[PET-OMat-S (machine-learned potential)] Ag1 Ni1 Pd3 Sn1 [#160] (remark: doubtful: the cell and its end members may not have kept one structure): AgNi₄Sn–AgPd₄Sn mixing energy (F-43m endmembers as reference) = -19.72 meV per atom